{"compound": "MoP2 (molybdenum diphosphide)", "space_group": "C2/m, monoclinic", "system": "3 GPa", "method": "HSE", "remark": "without LO-TO splitting", "highest optical phonon frequency at Γ [1/cm]": 524}
{"compound": "Ge2MgO5", "space_group": "Cmcm, orthorhombic", "method": "GGA-PBEsol", "remark": "without LO-TO splitting", "highest optical phonon frequency at Γ [1/cm]": 838}
{"compound": "CoCu4Mg2Pt", "space_group": "I4/mmm, tetragonal", "method": "r²SCAN", "remark": "not the ground state; without LO-TO splitting", "highest optical phonon frequency at Γ [1/cm]": 331}
{"compound": "Cd2Rb2SnTe4", "space_group": "C2/m, monoclinic", "method": "PET-OMAD-S (machine-learned potential)", "remark": "without LO-TO splitting", "highest optical phonon frequency at Γ [1/cm]": 162}
{"compound": "CuIn3La4", "space_group": "Pmm2, orthorhombic", "method": "r²SCAN", "remark": "without LO-TO splitting", "highest optical phonon frequency at Γ [1/cm]": 161}
{"compound": "Ca2S4Th", "space_group": "Cmmm, orthorhombic", "system": "-4.5% strain along the [001] axis, no transverse cell relaxation", "method": "r²SCAN", "remark": "without LO-TO splitting", "highest optical phonon frequency at Γ [1/cm]": 294}
{"compound": "Hf2S3Se3Zr", "space_group": "P3m1, trigonal", "system": "2 GPa", "method": "HSE06+D3", "remark": "without LO-TO splitting", "highest optical phonon frequency at Γ [1/cm]": 345}
{"compound": "Ga2Y", "space_group": "Cmcm, orthorhombic", "method": "PET-OMAD-S (machine-learned potential)", "remark": "without LO-TO splitting", "highest optical phonon frequency at Γ [1/cm]": 212}
{"compound": "Al4BaGa2", "space_group": "Cmmm, orthorhombic", "method": "PET-OMAD-S (machine-learned potential)", "remark": "without LO-TO splitting", "highest optical phonon frequency at Γ [1/cm]": 282}
{"compound": "N2OScTa", "space_group": "Ima2, orthorhombic", "method": "r²SCAN", "remark": "without LO-TO splitting", "highest optical phonon frequency at Γ [1/cm]": 936}
{"compound": "kesterite CZGeS", "system": "(110) plane strained biaxially by +1.5%", "method": "GGA-PBEsol", "remark": "without LO-TO splitting", "highest optical phonon frequency at Γ [1/cm]": 354}
{"compound": "LaYCu2Ga2", "space_group": "P-3m1", "method": "GGA-PBEsol", "remark": "without LO-TO splitting", "highest optical phonon frequency at Γ [1/cm]": 204}
{"compound": "BeMnO4Zn2", "space_group": "I-42m, tetragonal", "system": "-2.4% strain along the [110] axis, no transverse cell relaxation", "method": "GGA-PBEsol", "remark": "without LO-TO splitting", "highest optical phonon frequency at Γ [1/cm]": 696}
{"compound": "AgGa2Zr", "space_group": "P4/mmm, tetragonal", "system": "1.5 GPa", "method": "SG4", "remark": "without LO-TO splitting", "highest optical phonon frequency at Γ [1/cm]": 233}
{"compound": "AuBaF6K", "space_group": "C2, monoclinic", "method": "HSE03", "remark": "without LO-TO splitting", "highest optical phonon frequency at Γ [1/cm]": 641}
{"compound": "Mg2S3TeZn2", "space_group": "P3m1, trigonal", "method": "GGA-PBEsol", "remark": "without LO-TO splitting", "highest optical phonon frequency at Γ [1/cm]": 387}
{"compound": "AlCCo2Fe", "space_group": "P4/mmm, tetragonal", "system": "(100) plane strained biaxially by -1%", "method": "HSE", "remark": "doubtful: the reference from which the result counts may be unsound; without LO-TO splitting", "highest optical phonon frequency at Γ [1/cm]": 835}
{"compound": "Mg4ZnS2Te3", "space_group": "R3m", "method": "PET-MAD-S 1.6 (machine-learned potential)", "remark": "without LO-TO splitting", "highest optical phonon frequency at Γ [1/cm]": 375}
{"compound": "Mg2ScTaO6", "space_group": "R3", "system": "+1.5% biaxial strain in the (0001) plane, other dimensions held", "method": "GGA-PBEsol", "remark": "without LO-TO splitting", "highest optical phonon frequency at Γ [1/cm]": 757}
{"compound": "CaO6SnTi2", "space_group": "Amm2, orthorhombic", "method": "DFT-LDA", "remark": "without LO-TO splitting", "highest optical phonon frequency at Γ [1/cm]": 831}
{"compound": "BiTaZn", "space_group": "I4/mmm, tetragonal", "method": "r²SCAN", "remark": "without LO-TO splitting", "highest optical phonon frequency at Γ [1/cm]": 181}
{"compound": "Heusler FeCo2Sn", "space_group": "Fm-3m", "method": "HSE", "remark": "without LO-TO splitting", "highest optical phonon frequency at Γ [1/cm]": 226}
{"compound": "AuIn3Sb4", "space_group": "I-42m, tetragonal", "method": "r²SCAN", "remark": "without LO-TO splitting", "highest optical phonon frequency at Γ [1/cm]": 171}
{"compound": "FeGeK2Te4", "space_group": "I-42m, tetragonal", "system": "ε_[001] = +1%, uniaxial", "method": "GGA-PBEsol", "remark": "without LO-TO splitting", "highest optical phonon frequency at Γ [1/cm]": 241}
{"compound": "Ba3Ga2O6", "space_group": "I4/mmm, tetragonal", "method": "HSE", "remark": "without LO-TO splitting", "highest optical phonon frequency at Γ [1/cm]": 611}
{"compound": "L12 Rh3Ti", "system": "ε_[111] = -1.5%, uniaxial", "method": "PET-MAD-S 1.6 (machine-learned potential)", "remark": "without LO-TO splitting", "highest optical phonon frequency at Γ [1/cm]": 234}
{"compound": "CrNY2", "space_group": "R-3m, rhombohedral", "system": "(0001) plane strained biaxially by -1.5%", "method": "HSE", "remark": "without LO-TO splitting", "highest optical phonon frequency at Γ [1/cm]": 381}
{"compound": "FrGaO2", "space_group": "I-42d, tetragonal", "system": "with the lattice vectors of FrInO2", "method": "GGA-PBEsol", "remark": "without LO-TO splitting", "highest optical phonon frequency at Γ [1/cm]": 687}
{"compound": "Zn7Zr", "space_group": "Fm-3m, cubic", "method": "HSE", "remark": "without LO-TO splitting", "highest optical phonon frequency at Γ [1/cm]": 228}
{"compound": "PdAg", "space_group": "P-6m2", "method": "r²SCAN", "remark": "without LO-TO splitting", "highest optical phonon frequency at Γ [1/cm]": 196}
{"compound": "AlInSb2", "space_group": "P-4m2, tetragonal", "system": "+1.6% biaxial strain in (001), no Poisson relaxation", "method": "r²SCAN", "remark": "without LO-TO splitting", "highest optical phonon frequency at Γ [1/cm]": 311}
{"compound": "AlInO6W", "space_group": "P312, trigonal", "system": "(10-10) plane strained biaxially by +2%", "method": "GGA-PBEsol", "remark": "without LO-TO splitting", "highest optical phonon frequency at Γ [1/cm]": 806}